We ran PBEsol on ordered Mg0.5Hg0.5PbSe2 (I-42m) and found that its formation enthalpy is -0.5 eV/atom.
We ran PBEsol on the point defect Hg_Zn in ZnBi2MnO6 (R3) (1/4 substitution) and found that its substitutional energy is 3.1 eV.
When Na9TaV2Te12 (P3m1) is calculated with PET-MAD-S 1.6 (machine-learned potential), the bulk modulus K is 22 GPa.
We ran LDA on a (0001)-cut slab of Ti2W3 (t_film ≈ 9 Å, surface ∥ parent {111}_cubic, outermost Ti → Ge) and found that its WF is 5.2 eV.
When HfTi3V2Si4Ge2 (Pmm2) is calculated with PBEsol (remark: doubtful: the cell and its end members may not have kept one structure), the energy of mixing ΔE_mix (reference states: Ti2VSi2Ge and Hf2VSi2Ge, both in space group Cmmm) is 8.283 meV atom⁻¹.
We ran HSE06 on CuAgSn8 (C222) and found that its calculated bandgap energy is 0.0 eV.
We ran SevenNet-0 (machine-learned potential) on the (101) surface plane of Rb2PdI6 (I4/m) (film 6.3 angstroms in thickness) (remark: doubtful) and found that its surface energy σ is 0.0 J m-2.
We ran HSE06 on the point defect I_Te in Hg3Te2Cl2 (I213) (1/8 substitution) (remark: doubtful) and found that its substitutional energy is 1.3 eV.
When 1T-SiTe2 is calculated with r2SCAN+rVV10+SOC (remark: doubtful), the mean density of states in a window of roughly ±0.4 eV centred on EF is 0.353 states/eV per atom.
We ran HSE06 on Sb substituting for Ge in K3H2GeNO3 (P-1) (1 in 4) and found that its substitutional energy is 2.7 eV.
When the (11-20) surface of Sr2PdZn (R3m) (4.4 Å film) is calculated with LDA (remark: doubtful), the WF is 1.9 eV.
We ran HISS on a nanosheet of BiTe2 (C2/m) (number of layers: 3) (remark: doubtful) and found that its electron effective mass m* is 0.38 m₀.
We ran PBEsol on the point defect P_O (site 3 of 3) in Y3BiO3 (P-1) (1/12 substitution) and found that its substitutional energy is 4.0 eV.
We ran r²SCAN on a (0001) film of Ru2IrO6 (about 8 Å thick ({111} on the underlying cubic axes), with S for the outermost O) and found that its mean density of states in a window of roughly ±0.2 eV centred on EF is 0.583 states/eV per atom.
We ran MACE-MPA-0 (machine-learned potential) on the (11-20) surface plane of CoAg2Cu3 (P-3m1) (film 8.0 angstroms in thickness) and found that its surface energy σ is 1.0 J m-2.
When the point defect Va_F^{0} (site 2 of 2) in KBaVF6 (P3m1) (supercell size: 27 atoms) is calculated with r²SCAN, the total magnetization of the cell is 7 μB and the largest single-site spin moment (m_max) is 2.022 μB.
When the point defect Al_B in Pd2B (Pnnm) (1/8 substitution) is calculated with r2SCAN+SOC, the mean density of states in a window of roughly ±0.4 eV centred on EF is 0.260 states/eV per atom.
When the (11-20) surface plane of Ti2VC (P63/mmc) (film 7.3 angstroms in thickness) is calculated with r2SCAN+rVV10, the mean density of states in a window of roughly ±0.2 eV centred on EF is 0.658 states/eV per atom.
When the (010) surface of Ca3Zn4 (Immm) (11.1 Å film) is calculated with r2SCAN+rVV10, the surface energy σ is 1.0 J m-2.
We ran HSE06 on the (10-10) surface plane of ScRu3Sn2 (P-3m1) (film 7.8 angstroms in thickness) and found that its mean density of states in a window of roughly ±0.2 eV centred on EF is 0.420 states/eV per atom.
When a nanosheet of ordered W0.4Mo0.6S0.4Se1.6 (Cm) (number of layers: 2) is calculated with r2SCAN+D3(BJ)-ATM, the calculated bandgap energy is 1.3 eV.
When the point defect Si_Ge (site 5 of 6) in GeS2 (Pc) (1/12 substitution) is calculated with LDA (remark: doubtful: it includes the strain energy of another functional's geometry), the substitutional energy is -1.0 eV.
When Sc3As2Te (P63/mmc) is calculated with HSE06, the mean density of states in a window of roughly ±0.4 eV centred on EF is 0.244 states/eV per atom.
We ran rVV10 on the (11-20) surface plane of Mg2B (P-3m1) (film 9.4 angstroms in thickness) and found that its mean density of states in a window of roughly ±0.2 eV centred on EF is 0.422 states/eV per atom.
We ran vdW-DF2 on the (001) surface of Sn3Se4 (C2/m) (18.6 Å film) and found that its WF is 5.1 eV.
When Ba8Au2P (C2/m) is calculated with r²SCAN, the shortest nearest-neighbor distance is 3.124 Å.
When the (010) surface plane of LaCuO3 (Ama2) (film 6.3 angstroms in thickness) is calculated with MACE-MPA-0 (machine-learned potential), the surface energy σ is 1.0 J m-2.
We ran r²SCAN on Ag2Au7Cu (Pm) and found that its average distance between Ag and its 12 nearest neighbours is 2.905 Å and its average distance between Au and its 12 nearest neighbours is 2.894 Å.
When ZnAl2SeTe3 (P1) is calculated with PBEsol, the formation enthalpy is -0.5 eV/atom.
When the (110) surface plane of Zr2TiNbN4 (P4mm) (film 11.1 angstroms in thickness) is calculated with PBEsol, the surface energy σ is 1.4 J m-2.
We ran PBEsol on MgCd2Ga (Cmcm) and found that its ρ_calc is 6.605 g/cm^3, its cell length a is 3.136 Å, its lattice constant b is 11.11 Å, its average distance between Mg and its 12 nearest neighbours is 3.107 Å and its average distance between Cd and its 12 nearest neighbours is 3.067 Å.
We ran PBEsol on ordered Al0.5Ga0.5B2 (Immm) and found that its V/N is 9 Å^3/atom.